Simulation summary

Calculations on the reaction [C8H11O2Si]* + Ru(tmm)(CO)3 → [C8H11O2Si]Ru(tmm)(CO)2* + CO (Ru(tmm)(CO)3 = tricarbonyl(trimethylenemethane)ruthenium) at a full inhibitor layer of trimethoxy(phenyl)silane (bound by SiPh(OMe)3 + H* → SiC8H11O2* + CH4O; 2.1 per nm²) on amorphous SiO2 surface with an OH density of 4.1 nm⁻² (slab cell with a surface area of 1.45 nm²) with HSE06-D3(BJ)//r2SCAN+rVV10 (remark: not checked against measurements; an unconfirmed saddle; one patch of a glass that a learned potential made; the slab has a lower form) yield a transition-state energy relative to the separated reactants of 1.20 eV and an E_a from the adsorbed state of 1.89 eV.